With HSE06, we obtain for the (111) surface of Ca6Mg2N in No. 225 (film thickness 17.7 Å) a density of states within about 0.2 eV of the Fermi level of 0.641 states/eV per atom.
With PBEsol, we obtain for the (110) surface of Ba3O in No. 67 (film thickness 6.0 Å) a density of states within about 0.2 eV of the Fermi level of 1.416 states/eV per atom.
With HSE06, we obtain for LaAuZn2In in No. 119 a density of states within about 0.2 eV of the Fermi level of 0.546 states/eV per atom.
Calculations on DyPtSb in F-43m with PBEsol+SOC yield a density of states within about 0.2 eV of the Fermi level of 2.474 states/eV per atom, a largest spin moment on one atom of 4.648 μB and a largest orbital moment on one atom, in size of 2.953 μB.
Calculations on the (11-20) surface of SrNiCu2 in R3m (6.2 Å film) with MS1 yield a density of states within about 0.2 eV of the Fermi level of 0.602 states/eV per atom.
With PBEsol, we obtain for a (110) film of La8PtAu2 (about 10 Å thick (on the ordered crystal's own axes)) a density of states within about 0.2 eV of the Fermi level of 1.369 states/eV per atom.
Calculations on the (10-10) surface of LaPdCd in No. 189 (film thickness 6.6 Å) with r2SCAN+D3(BJ)-ATM+SOC yield a density of states within about 0.2 eV of the Fermi level of 0.768 states/eV per atom.
Calculations on a thin (110)-oriented layer of CoPtCuAl5 (~8 Å thick, outermost Al replaced by In) with r2SCAN yield a density of states within about 0.2 eV of the Fermi level of 0.414 states/eV per atom.
With SG4, we obtain for the (010) surface of HfSb2 in No. 58 (film thickness 11.2 Å) a density of states within about 0.2 eV of the Fermi level of 0.683 states/eV per atom.
With OFR2, we obtain for the (001) surface of NiZnAs in No. 129 (film thickness 5.5 Å) a density of states within about 0.2 eV of the Fermi level of 0.806 states/eV per atom.
Calculations on the (001) surface of MgScNi in No. 63 (film thickness 5.7 Å) with r2SCAN+rVV10 yield a density of states within about 0.2 eV of the Fermi level of 0.763 states/eV per atom.
With PBEsol, we obtain for a thin (010)-oriented layer of OsTe2 (~13 Å thick, outermost Te replaced by S) a density of states within about 0.2 eV of the Fermi level of 0.444 states/eV per atom.
With HSE06, we obtain for the (10-10) surface of Mg6RhBi2 in No. 189 (film thickness 21.1 Å) a density of states within about 0.2 eV of the Fermi level of 0.170 states/eV per atom.
With HSE06, we obtain for MnNiP in P4/nmm a density of states within about 0.2 eV of the Fermi level of 0.256 states/eV per atom, a spin polarisation near the Fermi level of 74.53 % and a largest spin moment on one atom of 4.095 μB.
Calculations on the (001) surface of Ag8In in No. 139 (film thickness 8.3 Å) with HSEsol yield a density of states within about 0.2 eV of the Fermi level of 0.300 states/eV per atom.
Calculations on Co3Pt4Cu in No. 123 with HISS (remark: doubtful: the cells may be in different spin or electronic states, so their differences needn't come from the stated change) yield a density of states within about 0.2 eV of the Fermi level of 0.353 states/eV per atom, a spin polarisation near the Fermi level of -37.20 % and a largest spin moment on one atom of 2.491 μB.